First-principles data

Compound, Symmetry, System, Functional, Remark, Result
low-temperature monoclinic BaBiO3, P21/c, "Ba vacancy, in the growth that favours it most", r²SCAN with HSE06 band edges, -, charge-state -2 formation energy (EF at the VB maximum) 2.74 eV
Zn2Sn2As3N, "C2, #5", "Sn-on-Zn antisite defect, in equilibrium with the host's decomposition products", r²SCAN with HSE06 band edges, further charges may be stable, charge-state +2 formation energy (EF at the VB maximum) 0.19 eV; charge-state +1 formation energy (EF at the VB maximum) 0.46 eV; charge-state 0 formation energy (EF at the VB maximum) 0.73 eV
double perovskite Sr2NdTaO6, -, "Ti incorporated on the Ta sublattice, under the most favorable growth conditions for the defect", r²SCAN with HSE06 band edges, further charges may be stable, charge-state +1 formation energy (EF at the VB maximum) 0.81 eV; charge-state 0 formation energy (EF at the VB maximum) 1.96 eV; charge-state -1 formation energy (EF at the VB maximum) 3.15 eV; charge-state -2 formation energy (EF at the VB maximum) 8.23 eV
AgZn2InTe4, I-42m, "Ag on Zn's site, in the growth that favours it most", r²SCAN+rVV10 with HSE06 band edges, -, charge-state 0 formation energy (EF at the VB maximum) 0.71 eV; charge-state -1 formation energy (EF at the VB maximum) 0.76 eV